First-principles data

amorphous SiO₂ on an amorphous InGaZnO₄ substrate, O atom (bonded to 1 Si at 1.64 Å and 2 In at 2.13 to 2.34 Å; 2.8 Å from the defect's centre; 0.1 Å into the amorphous SiO2 from the interface) at an O vacancy with added NH (charge 0; 1.6 Å into the amorphous InGaZnO4 from the interface) in a stack by r²SCAN ΔSCF on HSE06 geometries (remark: atoms' shifts narrowly missed their lab check; one small model of the interface; includes this model's interface dipole) -> EB − ⟨EB⟩ for O 1s (average taken inside the amorphous InGaZnO₄ without the defect) 0.95 eV
amorphous Ga-Zn oxide (Ga:Zn = 2:1), O atom (neighbours Ga at 1.83 Å (which has 4 O), Ga at 1.87 Å (5 O), Zn at 1.98 Å (4 O)), defect-free, quenched sample 3 by r²SCAN ΔSCF (remark: not checked against measurements; a learned potential made the glass) -> O 1s core-level binding energy shift relative to the O average in the defect-free film 0.07 eV
a-InZnO (In:Zn = 5:1), O atom (neighbours In at 2.05 Å (which has 5 O), In at 2.08 Å (5 O), In at 2.09 Å (5 O)), quenched sample no. 4, free of defects by LAK ΔSCF on r²SCAN geometries (remark: not checked against measurements; a learned potential made the glass) -> O 1s core-level binding energy shift relative to the O average in the defect-free film 0.26 eV
TiN(001)/HfO₂(010)/TiN(001) heterostructure with HfO₂ in the monoclinic phase, O atom (bonded to 3 Hf at 1.97 to 2.78 Å; 3.0 Å from the defect's centre; 4.5 Å into the monoclinic HfO2(010) from the electrode's outer plane) at interstitial O (4.1 Å into the monoclinic HfO2(010) from the electrode's outer plane) in a stack by r²SCAN ΔSCF (remark: atoms' shifts narrowly missed their lab check; one small model of the interface; the stack has a lower, rebuilt form; includes a wider rearrangement of the stack; atoms move off their sites; the shift's zero is unsure by a few tenths of an eV) -> O 1s binding energy minus its mean over atoms 3 to 5.5 Å from the metal in monoclinic HfO₂(010) without the defect -0.65 eV
fluorinated (001) surface of monoclinic HfO₂ with a bridging F coverage of 7.6 nm⁻², O atom (bonded to C, and to Hf of the surface; accepting an H bond from O) of intact adsorbed hexafluoroacetylacetone (enol), adsorbed at an areal density of 0.95/nm² by HSE06 ΔSCF on r²SCAN+rVV10 geometries (remark: not checked against measurements; one of several forms of this termination; the surface is metastable, as it has a lower form; at best metastable, as a reacted form is lower) -> shift in O 1s binding energy from O bonded to C in gaseous Hhfac -1.64 eV
a-GaZnO (Ga:Zn = 1:2), O atom (of those within 4 Å) whose 1s level changes most at an O vacancy (charge +2) by r²SCAN ΔSCF (remark: not checked against measurements; a learned potential made the glass; without the cell's charged background, about 0.2 eV higher per unit of positive charge; most sites include a lasting rearrangement of the glass) -> ΔEB(O 1s) averaged over the 10 sites with a first coordination shell of 1 Ga and 3 Zn, measured from the mean O value in the film without defects 0.29 eV
W(001)/orthorhombic Hf₀.₅Zr₀.₅O₂/W(001) stack, O atom (bonded to 2 Hf at 2.12 to 2.26 Å and 2 Zr at 2.17 to 2.23 Å; 3.6 Å from the defect's centre; 4.1 Å into the orthorhombic Hf0.5Zr0.5O2 from the electrode's outer plane that the polarization points towards) at interstitial H (1.4 Å outside the electrode's outer plane that the polarization points towards) in a stack by LAK ΔSCF on r²SCAN geometries (remark: atoms' shifts narrowly missed their lab check; one small model of the interface) -> O 1s core-level shift relative to the same atom in the defect-free structure 0.07 eV
a-InGaZnO (In:Ga:Zn = 2:3:1), O atom (neighbours Ga at 1.83 Å (which has 4 O), Zn at 1.89 Å (5 O), In at 2.16 Å (5 O); 2.97 Å from the defect) at an O vacancy (charge 0; the missing O was bonded to 2 In and 1 Ga; nearest metals Ga at 1.5 Å, In at 2.4 Å, In at 2.5 Å, Zn at 2.9 Å and Ga at 2.9 Å) by LAK ΔSCF on r²SCAN geometries (remark: not checked against measurements; a learned potential made the glass) -> O 1s core-level binding energy shift relative to the O average in the defect-free film -0.75 eV
bixbyite O₃Sc₂, V_O-Hᵢ complex, charge -1, atom: O with 4 Sc at 2.02 to 2.12 Å, 2.3 Å from the defect by PBEsol ΔSCF on r²SCAN geometries (remark: such values missed their lab check) -> O 1s core-level shift (CLS) referenced to the ideal bulk crystal -0.38 eV
bare (110) face of In₀.₅Ga₀.₅As, O atom (bonded to 2 H, and to Ga of the surface) of intact adsorbed H2O, adsorbed at an areal density of 0.69/nm² by HSE06 ΔSCF on r²SCAN+rVV10 geometries (remark: not checked against measurements; the alloy is an ordered stand-in) -> XPS chemical shift of O 1s vs. O bonded to 2 H in H₂O(g) -1.41 eV
amorphous Al2O3 on amorphous InGaZnO4, O atom (bonded to 2 Al at 1.75 to 1.76 Å and 1 Ga at 1.94 Å; 3.9 Å from the defect's centre; 1.2 Å into the amorphous Al2O3 from the interface) at an O vacancy with 2 N in place of 2 O beside it (charge +2; 0.8 Å into the amorphous InGaZnO4 from the interface) in a stack by HSE06 ΔSCF (remark: atoms' shifts narrowly missed their lab check; one small model of the interface; includes a wider rearrangement of the stack) -> EB − ⟨EB⟩ for O 1s (average taken inside the amorphous Al₂O₃ without the defect) 0.45 eV
orthorhombic Hf0.5Zr0.5O2 between TiN(111) electrodes with 5.6 more O per nm², O atom (bonded to 1 Si at 1.65 Å, 1 Zr at 2.11 Å and 1 Hf at 2.12 Å; bonded to the added Si; 3.8 Å into the orthorhombic Hf0.5Zr0.5O2 from the electrode's outer plane that the polarization points away from) at Si on Zr's site (3.2 Å into the orthorhombic Hf0.5Zr0.5O2 from the electrode's outer plane that the polarization points away from) in a stack by PBEsol ΔSCF on r²SCAN geometries (remark: atoms' shifts narrowly missed their lab check; one small model of the interface; the oxide has a head-to-head domain wall) -> O 1s core-level shift relative to the same atom in the defect-free structure 1.06 eV, initial-state O 1s binding energy shift relative to the same atom in the defect-free structure 0.43 eV, ΔEB^final(O 1s), screening term only, vs. the same atom without the defect 0.63 eV
pristine Pt(111), O atom (in C12H9Co2O6; bonded to C; O-C 1.17 Å; one of 4 alike) of reacted dicobalt hexacarbonyl tert-butylacetylene (split into C12H9Co2O6 (on Pt) and H (on Pt)), adsorbed at an areal density of 0.94/nm² by PBEsol ΔSCF on r²SCAN+rVV10 geometries (remark: not checked against measurements; other products may be lower) -> ΔEB(O 1s) + Φ(adsorbate-free surface), relative to gaseous Co2(CO)6(HC≡CtBu), O bonded to C -2.61 eV
amorphous HfO2 on amorphous In2O3, O atom (bonded to 1 H at 0.97 Å and 2 In at 2.09 to 2.18 Å; bonded to the added H; 2.7 Å into the amorphous In2O3 from the interface) at interstitial H (charge +1; 2.1 Å into the amorphous In2O3 from the interface) in a stack by PBEsol ΔSCF on HSE06 geometries (remark: atoms' shifts narrowly missed their lab check; one small model of the interface) -> EB − ⟨EB⟩ for O 1s (average taken inside the amorphous In₂O₃ without the defect) 1.55 eV, initial-state O 1s CLS vs. the mean line of the defect-free a-In₂O₃ interior 0.71 eV, O 1s binding energy shift arising from final-state effects, relative to the average line inside the amorphous In₂O₃ in the absence of the defect 0.84 eV
amorphous ZrO₂ on an amorphous Al₂O₃ substrate, O atom (bonded to 3 Al at 1.77 to 1.84 Å; 2.6 Å from the defect's centre; 3.8 Å into the amorphous Al2O3 from the other interface) at an O vacancy (charge +2; 5.2 Å into the amorphous Al2O3 from the interface) in a stack by HSE06 ΔSCF (remark: atoms' shifts narrowly missed their lab check; one small model of the interface; includes a wider rearrangement of the stack) -> O 1s core-level shift relative to the same atom in the defect-free structure 0.57 eV
amorphous In-Ga-Zn oxide (In:Ga:Zn = 3:1:2), O atom (neighbours Ga at 1.88 Å (which has 4 O), In at 2.08 Å (5 O), Zn at 2.16 Å (4 O), In at 2.28 Å (6 O); 2.06 Å from the defect) at an O vacancy (charge +2; the missing O was bonded to 1 In, 1 Ga and 1 Zn; nearest metals Zn at 1.8 Å, Ga at 2.0 Å, In at 2.6 Å, In at 3.3 Å and In at 3.4 Å) by LAK ΔSCF on r²SCAN geometries (remark: not checked against measurements; a learned potential made the glass; the structure isn't a minimum in HSE06; without the cell's charged background, about 0.2 eV higher per unit of positive charge) -> O 1s core-level binding energy shift relative to the O average in the defect-free film 0.56 eV